Within HSE06 + spin-orbit coupling, the Si/GeSn (3.125% Sn) heterojunction (substrate: Si0.9375Ge0.0625(110)) is found to have an Ec(Ge0.96875Sn0.03125) - Ec(Si) of 0.0887 eV, an Ev(Si) - Ev(Ge0.96875Sn0.03125) of -1.12 eV, a calculated bandgap of Si of 1.11 eV and a calculated bandgap of Ge0.96875Sn0.03125 of 0.0755 eV.

the InAlAs (87.5% In)/In0.25Al0.75As0.25Sb0.75 heterojunction (substrate: In0.875Al0.125As(001)) was studied in HSE06 + spin-orbit coupling, where its Ec(In0.25Al0.75As0.25Sb0.75) - Ec(In0.875Al0.125As) equals 1.18 eV, its Ev(In0.875Al0.125As) - Ev(In0.25Al0.75As0.25Sb0.75) equals -0.345 eV, its calculated bandgap of In0.875Al0.125As equals 0.567 eV and its calculated bandgap of In0.25Al0.75As0.25Sb0.75 equals 1.40 eV.